DFT results

LaBiO2Te [I4mm] / DFT (r2SCAN) / mean phonon frequency (La): 129 cm-1 / mean phonon frequency (Bi): 86 cm-1 / mean phonon frequency (O): 345 cm-1 / mean phonon frequency (Te): 85 cm-1
CaRuO4 [I41/amd] / DFT (r2SCAN) / mean phonon frequency (Ca): 199 cm-1 / mean phonon frequency (Ru): 232 cm-1 / mean phonon frequency (O): 389 cm-1
P3N3Cl3F3 [Cmc21] / r²SCAN+rVV10 / mean phonon frequency (P): 574 cm-1 / mean phonon frequency (N): 653 cm-1 / mean phonon frequency (Cl): 197 cm-1 / mean phonon frequency (F): 367 cm-1
Hf2ZrN2 [R-3m] / DFT (r2SCAN) / mean phonon frequency (Hf): 137 cm-1 / mean phonon frequency (Zr): 207 cm-1 / mean phonon frequency (N): 475 cm-1